| Compound | Space group | System | Theory | Lowest Γ-point phonon frequency excluding acoustic modes (imaginary reported as negative) [1/cm] |
|---|---|---|---|---|
| CoPt2Al2 | Imm2 | - | PET-OMat-S (machine-learned potential) | 73.02 |
| CrCu3Te4 | P-43m | - | MACE-MPA-0 (machine-learned potential) | 54.99 |
| Na2HCl | P4/mmm | - | PET-OMAD-S (machine-learned potential) | -73.24 |
| Sc4Rh3Cu | P4/mmm | - | MACE-MPA-0 (machine-learned potential) | 66.16 |
| In5AlN3As3 | P3m1 | - | SevenNet-0 (machine-learned potential) | 13.50 |
| Pb3Be2S5 | I4/mmm | - | PBEsol | -366.1 |
| Pb4GeS2Se3 | R3m | - | PET-OMat-S (machine-learned potential) | -55.48 |
| Mn2CoPt2Fe3 | Amm2 | - | PET-OMat-S (machine-learned potential) | 82.82 |
| Ag2MgGeS4 | I-42m | - | PET-MAD-S 1.6 (machine-learned potential) | -56.00 |
| ordered Ta0.5Nb0.5C | P-6m2 | under 20 GPa | PBEsol | 180.6 |
| Al2Si2O7 | P21/c | - | MACE-MPA-0 (machine-learned potential) | 137.1 |
| SbInO3 | Cm | - | MACE-MPA-0 (machine-learned potential) | 112.3 |
| RbLiCuSe2 | I-4m2 | - | PBEsol | 76.24 |
| C18H12AgS12 | P-1 | - | HSE06+D3(BJ) | 46.31 |
| BiPTe3 | R3m | - | rVV10 | -48.45 |
| Na5FCl4 | I4/mmm | - | SevenNet-l3i5+D3(BJ) (machine-learned potential) | -109.3 |